First-principles data

We ran DD-r2SCANH with spin-orbit coupling on Al4 Sr1 Te7 [Pmn2₁, orthorhombic] and found that its smallest vertical gap relative to the band gap Eg, both from DD-r2SCANH is 0.01 eV.
When Cs1 Pa2 Rb1 S6 [Fm3̄m, cubic] is calculated with DD-r2SCANH with spin-orbit coupling, the smallest vertical gap relative to the band gap Eg, both from DD-r2SCANH is 0.00 eV.